DFT results

Within r2SCAN, Pd7IrS8 [P-4, no. 81] is found to have an average volume per atom of 17.3 Å3/atom. The (10-14) facet of AgTaO3 [R-3c, no. 167] was studied in r2SCAN+rVV10, where its ionization potential (IP) equals 5.84 eV. NiAuAl [P4/nmm, no. 129] was studied in r2SCAN+rVV10, where its compression modulus equals 168 GPa. Within r2SCAN+rVV10, LaSbS3 [P21/c] is found to have a magnetic moment per atom of 0.00 Bohr magnetons per atom. LiHgAl3Si3O12 [P6_3, no. 173] was studied in r2SCAN, where its D_calc equals 3.36 g/cm³, its formation energy with respect to competing phases equals 67 meV atom⁻¹ and its cohesion energy equals 5.82 eV per atom. The (211) surface of Y3Sb5O12 [I-43m] was studied in r2SCAN, where its surface formation energy equals 0.88 J m-2. Within HSE06, Na2ZnNiO4 [P4_122, no. 91] is found to have a calculated electronic band gap of 2.49 eV. CsCuNpSe2S [Cmcm, no. 63] was studied in HSE06, where its calculated minimum vertical gap between the valence and conduction bands equals 1.74 eV and its calculated electronic band gap Eg with SOC included equals 1.57 eV.